Computed values

DFT-PBEsol predicts that randomly distributed substitutional Ta on Al sites in Al (#225) (concentration of 12.0 per 100 host sites) has a shortest Ta–Ta distance of 2.75 Å, a shortest Ta–Al distance of 2.72 Å and a shortest Al–Al distance of 2.69 Å.